Calculated properties

crystal; case; theory; remark; result
gas-phase reaction Si(CH3)3(N(CH3)2) + SiH(OSiH3)3 → Si(CH3)3(Si(OSiH3)3) + HN(CH3)2; "second reactant: a molecular model of a hydride; surface modeled: silica"; PW6B95-D3(BJ)//ωB97X-D3(BJ); not checked against measurements; ΔrH(298 K) 63.1 kJ/mol
gas-phase reaction AlEt2Cl + NH3 → AlEtCl(NH2) + C2H6; -; PBE0-D3(BJ); not checked against measurements; "ΔH_rxn at 298 K -98.2 kJ/mol; reaction entropy ΔSr (298 K, 1 bar) -1 J/(mol K)"